Simulation summary

* Ru2Ni3Al3Si2 (No. 38), (001) in-plane biaxial strain of +3%: MVS calculated band gap 0.00 eV